Calculated properties

According to a mean-field microkinetic model on RPBE//rev-vdW-DF2 (worse than guessing on published processes), thermal atomic layer deposition of Ni₂Si by sequential exposure to Ni(CO)₄, SiHCl₃ and H₂ on the Ni-terminated (100) surface of δ-Ni₂Si (lattice parameters b < a < c) (doses: 10 Pa for 2 s then 100 Pa for 10 s then 100 Pa for 10 s, with 5 s purges) (remark: this model missed its lab check; growth from the precursor alone may be false; the model has no sink for the precursor's carbon, so any that stays limits growth; unlimited, CVD-like growth from an endless supply of gas, off the film's composition, with solid C favoured) has a net Ni growth per cycle (400 °C) of 140000 atoms/nm² and a net Si growth per cycle (400 °C) of 1600 atoms/nm².
At the a mean-field microkinetic model on RPBE//rev-vdW-DF2 (worse than guessing on published processes) level, thermal ALD growth of NiSi₂ on the Si-terminated NiSi₂(111) surface from sequential pulses of the diazadiene complex Ni(iPr-dad)2 and then SiH₃N(CH₃)₂ (doses: 10 Pa for 2 s then 100 Pa for 10 s, with 5 s purges, iPr-dad: 1,4-diisopropyl-1,4-diazabutadiene) (remark: this model missed its lab check; growth from the precursor alone may be false; the model has no sink for the precursor's carbon, so any that stays limits growth; no growth of NiSi2; that may be false, as this functional puts deposition too far uphill) shows a net Ni growth per cycle (100 °C) of 0.00 atoms/nm², a net Si growth per cycle (100 °C) of 0.00 atoms/nm², a net Ni growth per cycle (200 °C) of 0.00 atoms/nm², a net Si growth per cycle (200 °C) of 0.00 atoms/nm², a net Ni growth per cycle (300 °C) of 0.00 atoms/nm² and a net Si growth per cycle (300 °C) of 0.00 atoms/nm².
At the a mean-field microkinetic model on r²SCAN+rVV10//rev-vdW-DF2 (worse than guessing on published processes) level, thermal ALD of NiSi on Ni/Si-terminated NiSi(111) from Ni(CH2CHCH2)Cp, then Si2Cl6, then H2 (doses: 10 Pa for 2 s then 100 Pa for 10 s then 100 Pa for 10 s, with 5 s purges) (remark: this model missed its lab check; the model has no sink for the precursor's carbon, so any that stays limits growth; no growth of NiSi, with solid C favoured; that may be false, as this functional puts deposition too far uphill) shows a net Ni growth per cycle (200 °C) of 0.00 atoms/nm² and a net Si growth per cycle (200 °C) of 0.00 atoms/nm².